[vdW-DF-cx] CuFeRe2 (space group Pmm2), uniaxial strain ∥ [001]: -3.6%: density of electronic states g(E) within roughly 0.2 eV on either side of the Fermi level = 0.813 states/eV per atom, average Fermi velocity = 3.543 10⁵ m/s, electron spin polarization in an energy window around EF = -3.85 %, largest atomic spin magnetic moment = 1.527 μ_B